First-principles data

Compound; System; Functional; Onsite force constant Φii of the tellurium atom along any direction [eV/Å²]
α-germanium; Te_Ge, defect charge of +2; r²SCAN; 7.8
zinc blende gallium(III) antimonide; Te_Sb, defect charge of +1; r²SCAN; 6.5